First-principles data

Q: What does r2SCAN give for Fe2Co3 (I4/mmm)?
A: The N(EF) is 0.42 per eV per atom.

Task: estimate the r2SCAN result for InPd2BaSb (#129).
Answer: N(EF) 0.73 per eV per atom

Q: What does r2SCAN give for AuPd2Ba2 (#71)?
A: The N(EF) is 0.43 per eV per atom.

Q: What does r2SCAN give for SnIn3Pt12 (#123)?
A: The N(EF) is 0.69 per eV per atom.